{"formula": "LaNiSb", "sg": "P63/mmc, no. 194", "xc": "DFT-r2SCAN", "bulk elastic modulus [GPa]": 87}
{"formula": "CrTiS2", "sg": "P-3m1, no. 164", "xc": "DFT-PBE", "bulk elastic modulus [GPa]": 85}
{"formula": "K2Te", "sg": "Fm-3m", "xc": "r²SCAN+rVV10", "bulk elastic modulus [GPa]": 15}
{"formula": "RbFe2Br2F5", "sg": "I4/mmm, no. 139", "xc": "r²SCAN+rVV10", "bulk elastic modulus [GPa]": 35}
{"formula": "Rb6Mn7F20", "sg": "C2/m, no. 12", "xc": "r²SCAN+U", "bulk elastic modulus [GPa]": 63}
{"formula": "RbTiO2F", "sg": "P4/mmm, no. 123", "xc": "r²SCAN+rVV10", "bulk elastic modulus [GPa]": 146}
{"formula": "zinc rhodium oxide spinel", "xc": "DFT-r2SCAN", "bulk elastic modulus [GPa]": 201}
{"formula": "ferruccite (sodium fluoroborate)", "sg": "Cmcm, no. 63", "xc": "DFT-r2SCAN", "bulk elastic modulus [GPa]": 22}